First-principles data

Q: What does a dielectric-dependent hybrid+SOC give for YSc0.25Lu0.75O3/LaAl0.5Sc0.5O3 on LaAl0.5Sc0.5O3(001)?
A: The hole barrier from YSc₀.₂₅Lu₀.₇₅O₃ into LaAl₀.₅Sc₀.₅O₃ is 0.585 eV, the computed bandgap of YSc₀.₂₅Lu₀.₇₅O₃ is 6.35 eV and the computed bandgap of LaAl₀.₅Sc₀.₅O₃ is 6.40 eV.

Task: estimate the HSE06+SOC result for the interface of Ge with Al₀.₄₃₇₅Ga₀.₅₆₂₅As₀.₃₇₅P₀.₆₂₅ on a (110) GaAs substrate.
Answer: hole barrier from Ge into Al₀.₄₃₇₅Ga₀.₅₆₂₅As₀.₃₇₅P₀.₆₂₅ 1.06 eV, computed bandgap of Ge 0.711 eV and computed bandgap of Al₀.₄₃₇₅Ga₀.₅₆₂₅As₀.₃₇₅P₀.₆₂₅ 1.95 eV

Task: estimate the a dielectric-dependent hybrid+SOC result for the interface of β-(Al0.125Ga0.875)2O3 with β-Al1.25In0.5Ga0.25O3 on a (2̄01) β-(Al0.125Ga0.875)2O3 substrate (remark: this method failed a lab check: barrier for holes).
Answer: hole barrier from β-(Al0.125Ga0.875)2O3 into β-Al1.25In0.5Ga0.25O3 -0.144 eV

Task: estimate the a dielectric-dependent hybrid+SOC result for the interface of La₀.₅Bi₀.₅GaO₃ with La₀.₅Y₀.₅GaO₃ on a (001) La₀.₅Y₀.₅GaO₃ substrate.
Answer: hole barrier from La₀.₅Bi₀.₅GaO₃ into La₀.₅Y₀.₅GaO₃ 0.955 eV, computed bandgap of La₀.₅Bi₀.₅GaO₃ 3.99 eV and computed bandgap of La₀.₅Y₀.₅GaO₃ 6.12 eV

Q: What does a dielectric-dependent hybrid+SOC give for the interface of PbTiO₃ with NaTa₀.₂₅Sb₀.₇₅O₃ on a (001) SrTiO₃ substrate?
A: The hole barrier from PbTiO₃ into NaTa₀.₂₅Sb₀.₇₅O₃ is 1.88 eV, the computed bandgap of PbTiO₃ is 2.41 eV and the computed bandgap of NaTa₀.₂₅Sb₀.₇₅O₃ is 4.32 eV.

Q: What does HSE06+SOC give for the interface of InGaP (In fraction 0.3125) with ZnCdSe (Zn fraction 0.75) on a (110) Ge substrate?
A: The hole barrier from In₀.₃₁₂₅Ga₀.₆₈₇₅P into Zn₀.₇₅Cd₀.₂₅Se is 0.387 eV, the computed bandgap of In₀.₃₁₂₅Ga₀.₆₈₇₅P is 1.93 eV and the computed bandgap of Zn₀.₇₅Cd₀.₂₅Se is 1.98 eV.

Q: What does HSE06+SOC give for In0.125Al0.3125Ga0.5625As/ZnSe on Ge(110)?
A: The hole barrier from In₀.₁₂₅Al₀.₃₁₂₅Ga₀.₅₆₂₅As into ZnSe is 0.893 eV, the computed bandgap of In₀.₁₂₅Al₀.₃₁₂₅Ga₀.₅₆₂₅As is 1.58 eV and the computed bandgap of ZnSe is 2.32 eV.

Task: estimate the HSE06+SOC result for the interface of InAsP (P fraction 0.6875) with Si₀.₁₂₅Ge₀.₇₅Sn₀.₁₂₅ on a (110) In₀.₈₇₅Ga₀.₁₂₅P substrate.
Answer: hole barrier from InAs₀.₃₁₂₅P₀.₆₈₇₅ into Si₀.₁₂₅Ge₀.₇₅Sn₀.₁₂₅ -0.744 eV, computed bandgap of InAs₀.₃₁₂₅P₀.₆₈₇₅ 1.06 eV and computed bandgap of Si₀.₁₂₅Ge₀.₇₅Sn₀.₁₂₅ 0.296 eV

Task: estimate the a dielectric-dependent hybrid+SOC result for the interface of PbSnO₃ with BaZr₀.₇₅Ge₀.₂₅O₃ on a (001) NdScO₃ substrate.
Answer: hole barrier from PbSnO₃ into BaZr₀.₇₅Ge₀.₂₅O₃ 0.860 eV, computed bandgap of PbSnO₃ 3.06 eV and computed bandgap of BaZr₀.₇₅Ge₀.₂₅O₃ 5.54 eV

Q: What does HSE06+SOC give for the interface of InGaN (In fraction 0.125) with AlGaN (Al fraction 0.6875) on a (0001) GaN substrate (remark: this method failed a lab check: barrier for holes)?
A: The hole barrier from In₀.₁₂₅Ga₀.₈₇₅N into Al₀.₆₈₇₅Ga₀.₃₁₂₅N is 0.530 eV.

Task: estimate the HSE06+SOC result for In0.125Ga0.875As0.6875P0.3125/In0.5Al0.25Ga0.25P on GaAs(001).
Answer: hole barrier from In₀.₁₂₅Ga₀.₈₇₅As₀.₆₈₇₅P₀.₃₁₂₅ into In₀.₅Al₀.₂₅Ga₀.₂₅P 0.489 eV and computed bandgap of In₀.₁₂₅Ga₀.₈₇₅As₀.₆₈₇₅P₀.₃₁₂₅ 1.44 eV

Task: estimate the HSE06+SOC result for the interface of AlAsSb (Sb fraction 0.75) with ZnTe on a (110) GaSb substrate.
Answer: hole barrier from AlAs₀.₂₅Sb₀.₇₅ into ZnTe 0.327 eV, computed bandgap of AlAs₀.₂₅Sb₀.₇₅ 1.46 eV and computed bandgap of ZnTe 1.95 eV

Task: estimate the HSE06+SOC result for the interface of AlAsP (P fraction 0.9375) with SiGe (Ge fraction 0.875) on a (110) GaAs₀.₈₁₂₅P₀.₁₈₇₅ substrate.
Answer: hole barrier from AlAs₀.₀₆₂₅P₀.₉₃₇₅ into Si₀.₁₂₅Ge₀.₈₇₅ -1.53 eV, computed bandgap of AlAs₀.₀₆₂₅P₀.₉₃₇₅ 2.06 eV and computed bandgap of Si₀.₁₂₅Ge₀.₈₇₅ 0.854 eV

Q: What does a dielectric-dependent hybrid+SOC give for the interface of CaZrO₃ with NaSbO₃ on a (001) SrTiO₃ substrate?
A: The hole barrier from CaZrO₃ into NaSbO₃ is 0.489 eV, the computed bandgap of CaZrO₃ is 6.23 eV and the computed bandgap of NaSbO₃ is 3.31 eV.

Q: What does a dielectric-dependent hybrid+SOC give for the interface of AgTaO₃ with SrZrO₃ on a (001) NdScO₃ substrate?
A: The hole barrier from AgTaO₃ into SrZrO₃ is 1.13 eV, the computed bandgap of AgTaO₃ is 3.19 eV and the computed bandgap of SrZrO₃ is 5.88 eV.

Q: What does a dielectric-dependent hybrid+SOC give for PbTiO3/CaZrO3 on SrTiO3(001)?
A: The hole barrier from PbTiO₃ into CaZrO₃ is 1.51 eV, the computed bandgap of PbTiO₃ is 2.41 eV and the computed bandgap of CaZrO₃ is 6.23 eV.

Task: estimate the HSE06+SOC result for the interface of InGaAs (In fraction 0.375) with InAlP (In fraction 0.625) on a (001) In₀.₂₅Ga₀.₇₅As substrate.
Answer: hole barrier from In₀.₃₇₅Ga₀.₆₂₅As into In₀.₆₂₅Al₀.₃₇₅P 0.680 eV and computed bandgap of In₀.₃₇₅Ga₀.₆₂₅As 0.770 eV

Task: estimate the HSE06+SOC result for the interface of GeSn (Sn fraction 0.125) with SiGe (Ge fraction 0.6875) on a (001) Ge substrate.
Answer: hole barrier from Ge₀.₈₇₅Sn₀.₁₂₅ into Si₀.₃₁₂₅Ge₀.₆₈₇₅ 0.441 eV and computed bandgap of Si₀.₃₁₂₅Ge₀.₆₈₇₅ 0.753 eV

Q: What does a dielectric-dependent hybrid+SOC give for β-In0.5Ga1.5O3/β-Ga2O3 on β-In0.25Ga1.75O3(010) (remark: this method failed a lab check: barrier for holes)?
A: The hole barrier from β-In₀.₅Ga₁.₅O₃ into β-Ga₂O₃ is 0.00959 eV.

Q: What does a dielectric-dependent hybrid+SOC give for PbZrO3/Sr0.5Pb0.5ZrO3 on LaInO3(001)?
A: The hole barrier from PbZrO₃ into Sr₀.₅Pb₀.₅ZrO₃ is -0.0240 eV, the computed bandgap of PbZrO₃ is 3.54 eV and the computed bandgap of Sr₀.₅Pb₀.₅ZrO₃ is 4.33 eV.

Task: estimate the HSE06+SOC result for the interface of GaN with AlGaN (Al fraction 0.625) on a (0001) GaN substrate (remark: this method failed a lab check: barrier for holes).
Answer: hole barrier from GaN into Al₀.₆₂₅Ga₀.₃₇₅N 0.369 eV

Q: What does HSE06+SOC give for the interface of InP with ZnTe on a (110) InAs₀.₃₁₂₅P₀.₆₈₇₅ substrate?
A: The hole barrier from InP into ZnTe is -0.439 eV, the computed bandgap of InP is 1.23 eV and the computed bandgap of ZnTe is 2.01 eV.

Q: What does a dielectric-dependent hybrid+SOC give for PbTiO3/NaSbO3 on NaTa0.5Sb0.5O3(001)?
A: The hole barrier from PbTiO₃ into NaSbO₃ is 2.22 eV, the computed bandgap of PbTiO₃ is 2.29 eV and the computed bandgap of NaSbO₃ is 3.66 eV.

Task: estimate the a dielectric-dependent hybrid+SOC result for the interface of β-Ga₂O₃ with β-Al₀.₇₅In₀.₅Ga₀.₇₅O₃ on a (001) β-Al₀.₇₅In₀.₅Ga₀.₇₅O₃ substrate (remark: this method failed a lab check: barrier for holes).
Answer: hole barrier from β-Ga₂O₃ into β-Al₀.₇₅In₀.₅Ga₀.₇₅O₃ -0.00516 eV

Task: estimate the a dielectric-dependent hybrid+SOC result for the interface of La₀.₅Bi₀.₅ScO₃ with CaSnO₃ on a (001) La₀.₅Bi₀.₅ScO₃ substrate.
Answer: hole barrier from La₀.₅Bi₀.₅ScO₃ into CaSnO₃ 1.59 eV, computed bandgap of La₀.₅Bi₀.₅ScO₃ 3.84 eV and computed bandgap of CaSnO₃ 4.59 eV

Q: What does HSE06+SOC give for the interface of ZnMgSe (Zn fraction 0.75) with InGaP (In fraction 0.3125) on a (110) Ge substrate?
A: The hole barrier from Zn₀.₇₅Mg₀.₂₅Se into In₀.₃₁₂₅Ga₀.₆₈₇₅P is -0.676 eV, the computed bandgap of Zn₀.₇₅Mg₀.₂₅Se is 2.55 eV and the computed bandgap of In₀.₃₁₂₅Ga₀.₆₈₇₅P is 1.93 eV.

Task: estimate the HSE06+SOC result for Ge/GaAs0.625P0.375 on GaAs(110).
Answer: hole barrier from Ge into GaAs₀.₆₂₅P₀.₃₇₅ 0.696 eV, computed bandgap of Ge 0.711 eV and computed bandgap of GaAs₀.₆₂₅P₀.₃₇₅ 1.55 eV

Task: estimate the HSE06+SOC result for the interface of ZnO with Mg₀.₁₈₇₅Cd₀.₁₈₇₅Zn₀.₆₂₅O on a (0001) Cd₀.₂₅Zn₀.₇₅O substrate (remark: this method failed a lab check: barrier for holes).
Answer: hole barrier from ZnO into Mg₀.₁₈₇₅Cd₀.₁₈₇₅Zn₀.₆₂₅O 0.0839 eV

Q: What does HSE06+SOC give for the interface of In₀.₈₇₅Ga₀.₁₂₅As₀.₄₃₇₅P₀.₅₆₂₅ with In₀.₃₁₂₅Al₀.₆₈₇₅As₀.₈₇₅P₀.₁₂₅ on a (001) InP substrate?
A: The hole barrier from In₀.₈₇₅Ga₀.₁₂₅As₀.₄₃₇₅P₀.₅₆₂₅ into In₀.₃₁₂₅Al₀.₆₈₇₅As₀.₈₇₅P₀.₁₂₅ is 0.0992 eV and the computed bandgap of In₀.₈₇₅Ga₀.₁₂₅As₀.₄₃₇₅P₀.₅₆₂₅ is 0.939 eV.

Task: estimate the a dielectric-dependent hybrid+SOC result for the interface of LaGaO₃ with Ba₀.₅Sr₀.₅TiO₃ on a (001) Ba₀.₅Sr₀.₅TiO₃ substrate.
Answer: hole barrier from LaGaO₃ into Ba₀.₅Sr₀.₅TiO₃ -0.331 eV, computed bandgap of LaGaO₃ 5.60 eV and computed bandgap of Ba₀.₅Sr₀.₅TiO₃ 3.29 eV

Q: What does HSE06+SOC give for Hg0.5Zn0.5Se/In0.6875Al0.3125P on InP(110)?
A: The hole barrier from Hg₀.₅Zn₀.₅Se into In₀.₆₈₇₅Al₀.₃₁₂₅P is 0.00124 eV, the computed bandgap of Hg₀.₅Zn₀.₅Se is 0.850 eV and the computed bandgap of In₀.₆₈₇₅Al₀.₃₁₂₅P is 1.71 eV.

Q: What does HSE06+SOC give for AlAs0.875P0.125/ZnSe0.9375Te0.0625 on ZnSe0.9375Te0.0625(110)?
A: The hole barrier from AlAs₀.₈₇₅P₀.₁₂₅ into ZnSe₀.₉₃₇₅Te₀.₀₆₂₅ is 0.357 eV, the computed bandgap of AlAs₀.₈₇₅P₀.₁₂₅ is 1.97 eV and the computed bandgap of ZnSe₀.₉₃₇₅Te₀.₀₆₂₅ is 2.18 eV.